Q: What does PET-OMAD-S (machine-learned potential) give for RhAgCs2Cl6 (space group P-3m1) (under biaxial strain of +2% in the (10-10) plane)?
A: The volume is 29 Å³ per atom.

Task: estimate the DFT-PBEsol result for Mg2Au2Al (space group C2/m).
Answer: volume 19 Å³ per atom